First-principles data

| formula | symmetry | system | theory | remark | result |
|---|---|---|---|---|---|
| V2Ru3Cu | P4/mmm | - | hybrid DFT (HSE06) | - | elastic constant C33 364.0 GPa; elastic constant C44 114.7 GPa; Poisson's ratio (Hill average) 0.292; longitudinal speed of sound in a polycrystal 6.524 km/s; transverse speed of sound in a polycrystal 3.536 km/s; elastic Debye temperature 499.8 K |
| LaYRu2Co2B4 | C222 | +1.5% uniaxial strain along [100] | CHGNet 0.3.0 (machine-learned potential) | - | volume 13.6 Å³ per atom |
| L21 Co2FeSi | - | - | DFT (r2SCAN) | - | computed band gap 0.00 eV |
| SrCoIn2 | Cmcm | - | DFT (r2SCAN) | - | volume 23.5 Å³ per atom |
| Ta3W2 | I4/mmm | - | DFT-PBEsol | - | density of states within about 0.2 eV of the Fermi level 0.854 states/eV per atom |
| PdZn | C2/m | - | PET-MAD-S 1.6 (machine-learned potential) | without LO-TO splitting | top optical phonon 222 cm⁻¹ |
| Ga2BAlN3Sb | Pm | - | hybrid DFT (HSE06) | - | volume 12.9 Å³ per atom |
| Zr2MgAl | Pmmm | - | DFT-PBEsol | without LO-TO splitting | top optical phonon 274 cm⁻¹ |
| SiSSe | C2/m | - | r2SCAN+D3(BJ) | - | volume 26.2 Å³ per atom |
| AlB7N8 | P3m1 | -1% biaxial strain in the (0001) plane | DFT (r2SCAN) | - | volume 6.3 Å³ per atom |
| KNaTl2I4 | P2/m | +1.5% uniaxial strain along [100] | DFT-PBEsol | - | energy relative to the unstrained cell 0.324 meV/atom; uniaxial stress, positive in tension 0.176 GPa |
| Ta2Ni3Rh | R-3m | - | SevenNet-l3i5 (machine-learned potential) | - | energy of formation -0.27 eV per atom |
| CaAl2ZrO6 | R3 | - | DFT (LDA) | - | computed smallest direct gap 4.395 eV |
| TaNbCo2Si2 | P-4m2 | -0.75% biaxial strain in the (001) plane | hybrid DFT (HSE06) | doubtful: the step to a band edge, which was taken from another method's bands, may not hold here | computed smallest direct gap 2.027 eV |
| Ga3BP3Sb | Amm2 | - | hybrid DFT (HSE06) | - | mean electron mass 0.31 electron masses |
| W2RuAl3 | P63/mmc | - | DFT (r2SCAN) | - | density 10.62 g/cm³; mean distance to the nearest neighbour 2.529 Å; lattice constant a 5.071 Å; lattice constant c 7.716 Å; mean distance from the W site to its 16 nearest neighbours 2.937 Å |